DFT results

formula & symmetry & system & functional & remark & result \\
\hline
MgPt₅P & P4/mmm, tetragonal & geometry optimized at the r²SCAN level & hybrid DFT (HSE06) & - & average carrier speed at the Fermi level 7.48 ×10⁵ m/s \\
3R-MoS2 & R3m & interstitial Ti & hybrid DFT (HSE06) & a lower state may be missing; this method missed its lab check & most positive stable charge state 2 e; lowest thermodynamically stable charge state 0.00 e \\
indium gallium oxide (amorphous, 1 In per 1 Ga) & - & O vacancy (charge +1; the missing O was bonded to 1 In and 2 Ga; nearest metals Ga at 1.7 Å, In at 1.9 Å, Ga at 2.5 Å, Ga at 3.3 Å and In at 3.4 Å) & LAK on r²SCAN geometries & not checked against measurements; a learned potential made the glass; this form is never the stable one in HSE06 & square root of the second central moment of the full EPR spectrum due to In, Ga and H hyperfine interactions 209.2 mT; rms width of the whole ESR spectrum from In, Ga and H hyperfine coupling with the dominant nucleus omitted 32.5 mT; spin participation ratio (as a fraction of a cell of about 180 atoms) 0.045 \\
bare Ru(0001) & - & reaction HfI4 → HfI3* + I* at a full inhibitor layer of ethanol (bound by EtOH → C2H5O* + ½ H2; 5.7 per nm²), 1.57 nm² cell, gas at 10 Pa & transition-state theory on optB88-vdW//r²SCAN+rVV10 & not checked against measurements; a product has no bond to the surface, and might desorb; from a constrained structure, not a true saddle; includes a rearrangement of the surface; other bonds change too; the inhibitors move aside, over an unknown barrier; the top may be a constrained point on the way into the layer; with estimated vibrations & log10 kr (reverse reaction, kr in s⁻¹) at 250 °C -26.7 \\
Si2H6 adsorbed on Cu(111) & - & - & detailed balance with unit sticking on r²SCAN+rVV10//rev-vdW-DF2 & the same calculation in rev-vdW-DF2 missed its lab check on binding energies; an adsorbate has partly split & log10 k_des(200 °C) in s⁻¹ 0.7; log10 k_des(300 °C) in s⁻¹ 3.4; log10 k_des(400 °C) in s⁻¹ 5.4 \\
interstitially incorporated Ru in amorphous Ta₃₉Al₁₄N₄₇ & - & initially placed in the largest voids and relaxed, averaged over sites & DFT (r2SCAN) & a learned potential made the glass & Bader charge of Ru at rest -0.49 e; Bader atomic volume of Ru in the relaxed resting position 18.1 Å^3; local magnetic moment of Ru in the relaxed position 0.0 μB; d_min(Ru–X) at rest, X = any neighbouring atom 2.07 Å \\
elementary step CNH* → NH* + C* on the Ni termination of δ-Ni₂Si(100) in the b < a < c cell setting & - & - & harmonic transition-state theory on r²SCAN+rVV10//rev-vdW-DF2 & the same calculation in rev-vdW-DF2 missed its lab check on barriers & log10 k_fwd (s⁻¹) at 200 °C -6.5; log10 k_fwd (s⁻¹) at 300 °C -3.2; log10 k_fwd (s⁻¹) at 400 °C -0.8; common logarithm of the rate constant of the back reaction in s⁻¹ per site, at 300 °C and unit coverages 3.5 \\
Ag & Fm-3m & Cu on Ag's site next to a vacancy of Ag, in the lowest form on its migration path & RPBE & a rival form or path lies close; the same calculation in PBEsol missed its lab check & V_rel -10.8 Å^3 \\
indium zinc oxide (amorphous, 1 In per 1 Zn) & - & O atom (bonded to 2 In and 2 Zn; to 1 In and 2 Zn without the defect; 2.69 Å from the defect) at interstitial H (charge -1; as H on metal; nearest metals In at 1.8 Å, Zn at 2.3 Å, Zn at 2.7 Å, Zn at 2.9 Å and Zn at 3.0 Å) & LAK on r²SCAN geometries & such values missed their lab check; a learned potential made the glass; usually not the lowest form at this charge; includes a lasting rearrangement of the glass; the sign means little, as η is near 1 & ¹⁷O quadrupolar coupling constant C_Q -2.10 MHz \\
reaction RhO(Cp)* → RhO* + (Cp)* on Rh(111) & - & - & rev-vdW-DF2 & this method missed its lab check; DFT didn't follow the whole path & Ea from the adsorbed reactant 0.78 eV \\
Al(Me-amd)I* → Al(Me-amd)* + I* on the Al/Rh-terminated RhAl(110) surface & - & Me-amd: N,N'-dimethylacetamidinate & harmonic transition-state theory on rev-vdW-DF2 & this method missed its lab check on barriers; a pose with a barely broken bond is lower & log10 k_fwd (s⁻¹) at 200 °C 12.3; log10 k_fwd (s⁻¹) at 300 °C 12.3; log10 k_fwd (s⁻¹) at 400 °C 12.4 \\
HfO₂ on (001)-oriented Ge & - & Hf atom (bonded to 6 O at 1.95 to 2.63 Å; 2.8 Å into the amorphous HfO2 from the interface) in a stack & HSE06 ΔSCF & atoms' shifts narrowly missed their lab check; one small model of the interface; the frozen core made Hf's shifts 21% too large in test molecules & Hf 4f binding energy shift relative to the average inside the amorphous HfO₂ -0.20 eV \\